DFT results

* Al3Ir [P63/mmc], free-standing 0.83 nm thick (10-10) film, 7 atomic layers, both faces Al-terminated, 300 K, current along [0001]: PBEsol + non-self-consistent spin-orbit coupling on rescaled r²SCAN geometries (remark: not checked against measurements) ballistic conductance per width (Fermi level shifted by -0.2 eV) 2.56 G₀/nm, ballistic conductance per width (Fermi level shifted by -0.1 eV) 1.89 G₀/nm, ballistic conductance per width (Fermi level shifted by +0.1 eV) 1.13 G₀/nm, ballistic conductance per width (Fermi level shifted by +0.2 eV) 1.77 G₀/nm
* WSi2 [I4/mmm], free-standing 4.09 nm thick (110) film, 18 atomic layers, 300 K, current along [1-1-1]: PBEsol on rescaled r²SCAN geometries (remark: not checked against measurements) ballistic conductance per width 12.8 G₀/nm, ballistic conductance per cross-sectional area 0.242 ×10¹⁵ S/m², ratio to the bulk's ballistic conductance per area 1.44, ratio to the bulk's conductivity (at the same constant relaxation time) 0.895
* Ni [Fm-3m], unsupported (111) film with a thickness of 0.2 nm, made, 1-atomic-layer slab, [1-21] transport direction, 300 K: r²SCAN on rescaled PBEsol geometries (remark: not checked against measurements) ballistic conductance per width 6.71 G₀/nm, ballistic conductance per cross-sectional area 2.59 ×10¹⁵ S/m², ratio to the bulk's ballistic conductance per area 1.54, ratio to the bulk's conductivity (at the same constant relaxation time) 2.04, share of the ballistic conductance in the majority spin channel 24 %
* TaN [Fm-3m], free-standing 0.38 nm thick (111) film, 3 atomic layers, both faces Ta-terminated, 300 K, current along [10-1]: RPBE on rescaled r²SCAN geometries (remark: not checked against measurements) ballistic conductance per width 5.36 G₀/nm, ballistic conductance per cross-sectional area 1.08 ×10¹⁵ S/m², ratio to the bulk's ballistic conductance per area 0.669, ratio to the bulk's conductivity (at the same constant relaxation time) 0.425
* Nb [Im-3m], unsupported (110) film with a thickness of 0.7 nm, made, 3 atomic planes, ordered array of 6.4 H adatoms per nm² on the upper surface, at 300 K, current flow in the [001] direction: RPBE on rescaled r²SCAN geometries (remark: not checked against measurements) ballistic conductance per width (Fermi level shifted by -0.2 eV) 12.9 G₀/nm, ballistic conductance per width (Fermi level shifted by -0.1 eV) 13.3 G₀/nm, ballistic conductance per width (Fermi level shifted by +0.1 eV) 11.9 G₀/nm, ballistic conductance per width (Fermi level shifted by +0.2 eV) 11.6 G₀/nm
* NbSi₂ [P6₂22], unsupported (0001) film with a thickness of 1.32 nm, made, 6-layer slab at 300 K, current in the [11-20] direction: PBEsol + non-self-consistent spin-orbit coupling on rescaled r²SCAN geometries (remark: not checked against measurements) ballistic conductance per width (Fermi level shifted by -0.2 eV) 7.94 G₀/nm, ballistic conductance per width (Fermi level shifted by -0.1 eV) 8.30 G₀/nm, ballistic conductance per width (Fermi level shifted by +0.1 eV) 7.67 G₀/nm, ballistic conductance per width (Fermi level shifted by +0.2 eV) 7.99 G₀/nm
* Al₃Zr [I4/mmm], unsupported (101) film with a thickness of 1.22 nm, made, D0₂₃ structure, symmetric Al-terminated slab of 25 layers, cut 0.49 Å above the next Al atomic plane, T = 300 K, transport direction [010]: DFT-r2SCAN (remark: not checked against measurements) ballistic conductance per width 6.16 G₀/nm, ballistic conductance per cross-sectional area 0.392 ×10¹⁵ S/m², ratio to the bulk's ballistic conductance per area 0.900, ratio to the bulk's conductivity (at the same constant relaxation time) 0.370
* Ta₂N [P-3m1], unsupported (10-10) film with a thickness of 1.24 nm, made, atomic layers: 14, termination: Ta on both faces, as-cut spacing to next Ta layer: 0.89 Å, temperature: 300 K, transport direction: [0001]: RPBE on rescaled r²SCAN geometries (remark: not checked against measurements; functionals differ widely on its moments) ballistic conductance per width 11.5 G₀/nm, ballistic conductance per cross-sectional area 0.712 ×10¹⁵ S/m², ratio to the bulk's ballistic conductance per area 0.797, ratio to the bulk's conductivity (at the same constant relaxation time) 0.364
* ScAl [Pm-3m], unsupported (111) film with a thickness of 0.49 nm, made, 5 atomic layers, Al-terminated on both sides, T = 300 K, transport along [1-21]: RPBE on rescaled r²SCAN geometries (remark: not checked against measurements; partly reconstructed from the ideal cut; functionals differ widely on its moments) ballistic conductance per width (Fermi level shifted by -0.2 eV) 1.80 G₀/nm, ballistic conductance per width (Fermi level shifted by -0.1 eV) 3.18 G₀/nm, ballistic conductance per width (Fermi level shifted by +0.1 eV) 3.78 G₀/nm, ballistic conductance per width (Fermi level shifted by +0.2 eV) 2.22 G₀/nm
* Al2Sc [Fd-3m], free-standing 1.09 nm thick (111) film, 9 atomic layers, both faces Al-terminated and cut 1.64 Å above the next Sc layer, 300 K, current along [10-1]: DFT-r2SCAN (remark: not checked against measurements) ballistic conductance per width (Fermi level shifted by -0.2 eV) 8.12 G₀/nm, ballistic conductance per width (Fermi level shifted by -0.1 eV) 7.53 G₀/nm, ballistic conductance per width (Fermi level shifted by +0.1 eV) 6.68 G₀/nm, ballistic conductance per width (Fermi level shifted by +0.2 eV) 5.18 G₀/nm
* TiN [Fm-3m], unsupported (100) film with a thickness of 1.06 nm, made, 5 atomic planes, ordered array of 5.6 Cl adatoms per nm² on the upper surface, at 300 K, current flow in the [001] direction: RPBE on rescaled r²SCAN geometries (remark: not checked against measurements) ballistic conductance per width 13.7 G₀/nm, ballistic conductance per cross-sectional area 0.993 ×10¹⁵ S/m², ratio to the bulk's ballistic conductance per area 0.904, ratio to the bulk's conductivity (at the same constant relaxation time) 0.785, ratio to the clean film's ballistic conductance (along the same crystal direction) 0.856
* CoSi [P213], free-standing 1.75 nm thick (100) film, 32 atomic layers, both faces Co/Si-terminated and cut 0.87 Å above the next Co/Si layer, with 5.2 N atoms/nm² adsorbed in an ordered layer on the top face, 300 K, current along the less conductive in-plane <100> axis: RPBE on rescaled r²SCAN geometries (remark: not checked against measurements; functionals differ widely on its moments) ballistic conductance per width (Fermi level shifted by -0.2 eV) 4.82 G₀/nm, ballistic conductance per width (Fermi level shifted by -0.1 eV) 3.99 G₀/nm, ballistic conductance per width (Fermi level shifted by +0.1 eV) 3.51 G₀/nm, ballistic conductance per width (Fermi level shifted by +0.2 eV) 3.78 G₀/nm